First-principles data

| crystal | space group | case | theory | remark | result |
|---|---|---|---|---|---|
| Pd adatom on a free-standing 1H-MoSe2 monolayer containing a single top-layer Se vacancy | - | at its adsorption site for approach from above | r2SCAN+rVV10 | - | net atomic charge of Pd from Bader analysis -0.25 e; Hirshfeld moment on Pd 0.00 μB; total spin magnetic moment 0 μB; nearest-neighbour Pd–Mo distance 2.65 angstrom |
| additional palladium atom in the amorphous TaN matrix | - | largest interstitial voids as initial sites, relaxed, arithmetic mean over sites | r²SCAN | a learned potential made the glass | QTAIM charge of Pd at the saddle point of the hop with the smallest migration barrier -0.30 e; volume enclosed by the zero-flux surfaces around Pd at the lowest-barrier hop's saddle point 17.8 Å³; Pd magmom at the transition state of the easiest hop 0.0 μB; distance between Pd and the closest neighboring atom at the saddle point of the lowest-barrier jump 2.12 angstrom |
| additional palladium atom in the amorphous Ta36Si14N50 matrix | - | largest interstitial voids as initial sites, relaxed, arithmetic mean over sites | r²SCAN | a learned potential made the glass | QTAIM charge of Pd at the saddle point of the hop with the smallest migration barrier -0.23 e; volume enclosed by the zero-flux surfaces around Pd at the lowest-barrier hop's saddle point 17.6 Å³; Pd magmom at the transition state of the easiest hop 0.0 μB; distance between Pd and the closest neighboring atom at the saddle point of the lowest-barrier jump 2.21 angstrom |
| one Pd atom on freestanding single-layer h-BN with an isolated N monovacancy | - | at its adsorption site for approach from above | r2SCAN+rVV10 | - | net atomic charge of Pd from Bader analysis -0.81 e; Hirshfeld moment on Pd 0.54 μB; total spin magnetic moment 1 μB; nearest-neighbour Pd–B distance 2.01 angstrom |
| Pd on free-standing graphene with an O_4 divacancy (O substituting rim carbons) | - | at its landing site | r2SCAN+rVV10 | - | net atomic charge of Pd from Bader analysis 0.10 e; Hirshfeld moment on Pd 0.00 μB; total spin magnetic moment 0 μB; nearest-neighbour Pd–C distance 2.09 angstrom |
| one Pd atom on free-standing monolayer 1T-HfS2 with one S vacancy in the upper face | - | where it lands from below | r2SCAN+rVV10 | - | net atomic charge of Pd from Bader analysis -0.23 e; Hirshfeld moment on Pd 0.00 μB; total spin magnetic moment 0 μB; nearest-neighbour Pd–S distance 2.32 angstrom; nearest-neighbour Pd–Hf distance 2.75 angstrom |
| Pd adatom on a free-standing 1H-NbS2 monolayer containing a single top-layer S vacancy | - | at its adsorption site for approach from above | rev-vdW-DF2 | - | net atomic charge of Pd from Bader analysis -0.36 e; Hirshfeld moment on Pd 0.00 μB; total spin magnetic moment 0 μB; nearest-neighbour Pd–Nb distance 2.64 angstrom |
| one Pd atom on unsupported monolayer 1H-MoS2 with a 21.8° tilt boundary of pentagon-heptagon pairs, S-S bonded | - | at its landing site | r2SCAN+rVV10 | - | net atomic charge of Pd from Bader analysis 0.13 e; nearest-neighbour Pd–S distance 2.25 angstrom; nearest-neighbour Pd–Mo distance 2.68 angstrom |
| single Pd atom on freestanding 1H-TaS2 monolayer with an S divacancy formed by removing the top and bottom S atoms of one column | - | at its landing site | rev-vdW-DF2 | - | net atomic charge of Pd from Bader analysis -0.65 e; Hirshfeld moment on Pd 0.00 μB; total spin magnetic moment 0 μB; nearest-neighbour Pd–Ta distance 2.56 angstrom |
| cubic nickel monoaluminide (NiAl) | #221 | Pd diffusion via vacancies, substituting for Al, as a complex with a vacant Al site | r²SCAN | - | Bader charge on Pd in the most stable configuration -1.01 e; m_Pd, lowest-energy state 0.0 μB; relaxation volume in the lowest-energy state -5.3 Å³; shortest Pd-Ni distance in the lowest-energy state 2.58 angstrom; shortest Pd-Al distance in the lowest-energy state 2.64 angstrom |
| Os | P63/mmc | Pd on Os's site at the I2 stacking fault on (0001) | r²SCAN | - | net atomic charge of Pd from Bader analysis, site nearest the fault plane -0.17 e; shortest interatomic distance from Pd at the site adjacent to the fault plane (closest site) 2.718 angstrom; Bader charge of Pd far from the fault -0.18 e; dNN(Pd) far from the fault 2.703 angstrom; relaxation volume far from the fault 0.6 Å³ |
| cubic titanium nitride (TiN) | #225 | Pd substituting for Ti at the cation-centred (111) coherent twin boundary | r²SCAN | - | net atomic charge of Pd from Bader analysis, site nearest the fault plane 0.17 e; shortest interatomic distance from Pd at the site adjacent to the fault plane (closest site) 2.319 angstrom; Bader charge of Pd far from the fault 0.28 e; dNN(Pd) far from the fault 1.996 angstrom; relaxation volume far from the fault 5.2 Å³ |
| Pd (single atom) / free-standing pristine 1L 1T-PtS2 | - | at its landing site | r2SCAN+rVV10 | - | net atomic charge of Pd from Bader analysis 0.26 e; Hirshfeld moment on Pd 0.00 μB; total spin magnetic moment 0 μB; nearest-neighbour Pd–S distance 2.43 angstrom; nearest-neighbour Pd–Pt distance 2.78 angstrom |
| one Pd atom on free-standing monolayer 1T-PtSe2 with two Se vacancies, one in each face and as close as they can be | - | where it lands | r2SCAN+rVV10 | - | net atomic charge of Pd from Bader analysis 0.08 e; Hirshfeld moment on Pd 0.00 μB; total spin magnetic moment 0 μB; nearest-neighbour Pd–Pt distance 2.56 angstrom |
| cubic ruthenium aluminide (RuAl) | #221 | Pd substituting for Ru at the (112) antiphase boundary, fault vector 1/2[11-1], slid laterally off the ideal configuration | r²SCAN | - | net atomic charge of Pd from Bader analysis, site nearest the fault plane -1.38 e; shortest interatomic distance from Pd at the site adjacent to the fault plane (closest site) 2.559 angstrom; Bader charge of Pd far from the fault -1.58 e; dNN(Pd) far from the fault 2.627 angstrom; relaxation volume far from the fault 1.1 Å³ |
| monoclinic zirconia | #14 | substitutional Pd impurity at the Zr site (Pd(Zr)), charge 0, atom: Pd with 6 O at 1.96 to 2.15 Å, part of the defect | r²SCAN | - | ground-state Bader charge of Pd 1.45 e |